According to DFT (PBEsol), a (110)-oriented Fe5 Ni3 Pd1 Pt1 surface in P4mm, tetragonal (3.7 Å thick film) has a surface energy of 2.45 J/m².